Calculated properties

* the reaction H2O* + F* → HF* + OH* on Al/Cu-terminated η2-CuAl(001) (axes b < c < a): harmonic transition-state theory on r²SCAN+rVV10//rev-vdW-DF2 (remark: the same calculation in rev-vdW-DF2 missed its lab check on barriers; a lower minimum lies just before the saddle) log10 of the forward rate constant in s⁻¹ (200 °C, per site at unit coverages) 2.1, log10 of the forward rate constant in s⁻¹ (300 °C, per site at unit coverages) 4.2, log10 of the forward rate constant in s⁻¹ (400 °C, per site at unit coverages) 5.7
* Si₃H₈* dissociating to SiH₃SiH₂SiH₂* + H* on Co/Si-terminated CoSi(100) at 2.6 acac/nm², 1.56 nm² cell, acac: acetylacetonate: harmonic transition-state theory on r²SCAN+rVV10//rev-vdW-DF2 (remark: the same calculation in rev-vdW-DF2 missed its lab check on clean surfaces' barriers; an adsorbate has partly split; it may split as it lands; the slab's lower magnetic state isn't used) log10 of the forward rate constant in s⁻¹ (200 °C) 5.4, log10 of the forward rate constant in s⁻¹ (300 °C) 6.9, log10 of the forward rate constant in s⁻¹ (400 °C) 7.9
* reaction chd* → cyclo[CH₂CHCHCHCHCH]* + H* on Rh(111) precovered with 9.9 F per nm², 1.01 nm² cell, chd: 1,3-cyclohexadiene: harmonic transition-state theory on rev-vdW-DF2 (remark: this method missed its lab check on clean surfaces' barriers; may be too fast, as any rise to the separated fragments isn't counted) log10 of the forward rate constant in s⁻¹ (200 °C) 12.8, log10 of the forward rate constant in s⁻¹ (300 °C) 12.9, log10 of the forward rate constant in s⁻¹ (400 °C) 12.9
* Ta(CH₃O)₄(NH₂)(ads) → Ta(CH₃O)₃(NH₂)(ads) + CH₃O(ads) on ε-TaN(101̄1) (N termination): harmonic transition-state theory on rev-vdW-DF2 (remark: this method missed its lab check on barriers; a bond is so stretched that an adsorbate may be little more than its pieces) log10 of the forward rate constant in s⁻¹ (200 °C) 12.0, log10 of the forward rate constant in s⁻¹ (300 °C) 12.2, log10 of the forward rate constant in s⁻¹ (400 °C) 12.3